Q: What does GGA-PBEsol give for Ba4Co2Ag2CN (I4/mmm)?
A: The E_f is -0.17 eV per atom.

Task: estimate the HSE result for Rb2TiBr4I2 (C2/m).
Answer: E_f -1.56 eV per atom

Q: What does optB88-vdW give for Y2SiSe (P4/mmm) (remark: doubtful: it includes the strain energy of another functional's geometry)?
A: The E_f is -1.42 eV per atom.

Task: estimate the r2SCAN+D3(BJ) result for Sn2STeSe2 (Cm).
Answer: E_f -0.29 eV per atom